DFT results

| compound | symmetry | system | theory | result |
|---|---|---|---|---|
| Mg3O2(OH)2 | P-3m1, no. 164 | - | r²SCAN+rVV10 | ρ 3.03 g/cm^3; E_compound − E_competing phases 18 meV atom⁻¹; cohesion energy 4.78 eV per atom |
| Ti6CN2 | P42/mnm | - | r2SCAN | magnetic moment 0.00 Bohr magnetons per atom |
| BaAgP | P63/mmc | - | r²SCAN+rVV10 | incompressibility 59 GPa |
| BaAg2O2 | P-3m1, no. 164 | - | r2SCAN | magnetic moment 0.00 Bohr magnetons per atom |
| Al6C3N2 | R-3m, no. 166 | - | r2SCAN | magnetic moment 0.00 Bohr magnetons per atom |
| iron orthosilicate olivine | - | u: 5.0, double counting: following, bands: pbesol, kelvin: 600 | PBEsol+DMFT at 600 K with U = 5 eV, paramagnetic | calculated paramagnetic-phase band gap from dynamical mean-field theory 2.5 eV; DMFT long-time local moment along one axis in the paramagnetic state, maximum over sites 3.85 μ_B; maximum DMFT instantaneous local moment √⟨m_z²⟩ 3.87 μ_B |
| Ni2Ga | P6_3/mmc, no. 194 | (21-30) surface, no spin | r2SCAN | specific surface energy 1.94 J/m^2 |
| ordered Cd0.5Zn0.5Te | I-42d, no. 122 | - | the RPA on formation and cohesion (on r²SCAN's orbitals) | RPA cohesive energy 2.21 eV per atom; random-phase-approximation (RPA) formation energy -0.57 eV per atom |